We ran GGA-PBEsol on orthorhombic In2Sc3N5(010) surface (Immm, no. 71) (6.8 Å thin film) and found that its surface energy is 1.11 J/m².